Calculated properties

| compound | system | theory | remark | quadrupole coupling C_Q of ⁷¹Ga [MHz] |
|---|---|---|---|---|
| InGaZnO4 in the amorphous phase | Ga atom (bonded to 4 O; 3.84 Å from the defect) at an O vacancy holding one H (charge -1; as H on metal; the missing O was bonded to 3 In and 1 Zn; nearest metals Zn at 1.6 Å, In at 2.0 Å, In at 2.3 Å, In at 2.5 Å and Ga at 3.6 Å) | HSE06 on r²SCAN geometries | such values missed their lab check; a learned potential made the glass; metals trap two of the electrons, and in HSE06 such forms are almost never as stable as charge +1 | 17.6 |